Calculated properties

Compound; System; Theory; Result
first transition state in the aqueous cleavage of the Si-C bond of Si(OH)3-CH2SiH3 (a cluster model of SiC or SiCO) by two HF; "3 further explicit waters, etchant at 1 mol/L, its parts already together, associative path; at this point: Si-F forms"; B3LYP-D4/C-PCM; "Si-C distance (bond to the leaving group) 1.856 Å; magnitude of the imaginary frequency 139 cm-1; Si-F distance (forming bond) 2.213 Å; angle between the forming bond and the bond to the leaving group 85 degrees"
gas-phase silylation TS for SiH(CH3)3 + Si2H6 → CH3SiH(CH3)SiH3 + SiH3CH3; singlet path; ωB97X-D3(BJ); "Si-C distance (breaking bond) 2.33 Å; Si-C Mayer bond order (breaking bond) 0.40; Si-Si distance (breaking bond) 2.46 Å; Si-Si Mayer bond order (breaking bond) 0.60; Si-Si distance (forming bond) 2.67 Å; Si-Si Mayer bond order (forming bond) 0.39"